Simulation summary

ScPtGaAl (010) (Cmc2₁, no. 36), 9.7 Å thin film; HSE06 (remark: doubtful: it includes the strain energy of another functional's geometry); surface energy 1.58 J/m^2
MgSn5Te6 (C2/m), (010) surface, 13.2 Å film; PBEsol; surface energy 0.34 J/m^2
UHg₂ (112̄0) (P6/mmm, no. 191), 5.1 Å thin film; LDA (remark: doubtful: it includes the strain energy of another functional's geometry); surface energy 1.17 J/m^2
CrRu₃ (100) (Imm2, no. 44), 4.0 Å thin film; r2SCAN (remark: doubtful: a missing or small moment may come from starting with too little spin, or none); surface energy 3.19 J/m^2
pseudobrookite Sc₂TiO₅ (001), 15.0 Å thin film; LDA (remark: doubtful: it includes the strain energy of another functional's geometry); surface energy 1.25 J/m^2
AgCu₈ (0001) (R3̄, no. 148), 12.5 Å thin film; MS-B86bl (remark: doubtful: it includes the strain energy of another functional's geometry); surface energy 1.49 J/m^2
Ca2Pb (Pnma), (100) surface, 18.4 Å film; HSE06 (remark: doubtful: it includes the strain energy of another functional's geometry); surface energy 0.59 J/m^2
Ru₂Rh (101̄1) (P3̄m1, no. 164), 9.2 Å thin film; PBEsol; surface energy 3.20 J/m^2
ScCuSnS₃ (110) (Cmc2₁, no. 36), 10.8 Å thin film; r2SCAN; surface energy 0.43 J/m^2
Ta4Nb5 (P-3m1), (10-10) surface, 16.1 Å film; HISS (remark: doubtful: it includes the strain energy of another functional's geometry); surface energy 2.82 J/m^2
BaHfAs2 (R-3m), (11-20) surface, 10.0 Å film; LDA (remark: doubtful: it includes the strain energy of another functional's geometry); surface energy 0.99 J/m^2
IrBiSb (100) (P2₁/c, no. 14), 6.1 Å thin film; HSE06 (remark: doubtful: it includes the strain energy of another functional's geometry); surface energy 0.92 J/m^2
Co₂Al₃ (101̄1) (R3̄m, no. 166), 4.7 Å thin film; HSE06 (remark: doubtful: it includes the strain energy of another functional's geometry); surface energy 1.31 J/m^2
YMn₂PN (100) (Cmcm, no. 63), 7.1 Å thin film; PBEsol; surface energy 2.33 J/m^2
TaAsO₅ (100) (P4/n, no. 85), 13.3 Å thin film; r2SCAN; surface energy 1.24 J/m^2
ThCd₂ (101̄1) (P6/mmm, no. 191), 10.6 Å thin film; r2SCAN; surface energy 0.96 J/m^2
Rb₂LiCoCl₆ (112̄0) (P3̄m1, no. 164), 10.3 Å thin film; vdW-DF3-opt2 (remark: doubtful: it includes the strain energy of another functional's geometry); surface energy 0.28 J/m^2
KZn4P3 (R-3m), (11-20) surface, 8.0 Å film; PBEsol; surface energy 0.54 J/m^2
Mg₂ZnS₂Se (110) (Cmc2₁, no. 36), 6.0 Å thin film; LDA; surface energy 0.60 J/m^2
Y₃Cu₄Zn₂ (110) (C2/m, no. 12), 11.6 Å thin film; r2SCAN+rVV10 (remark: doubtful: it includes the strain energy of another functional's geometry); surface energy 1.53 J/m^2
LiLa₂O₃H (010) (Immm, no. 71), 9.3 Å thin film; BLYP (remark: doubtful: it includes the strain energy of another functional's geometry); surface energy 0.80 J/m^2
LaFeGe₃ (100) (I4mm, no. 107), 8.6 Å thin film; PBEsol; surface energy 1.27 J/m^2
SrIr₂As₂ (100) (I4/mmm, no. 139), 8.1 Å thin film; PET-OMat-S (machine-learned potential); surface energy 0.77 J/m^2
Pd2NiAu (P4/mmm), (110) surface, 3.9 Å film; MACE-MPA-0 (machine-learned potential); surface energy 1.41 J/m^2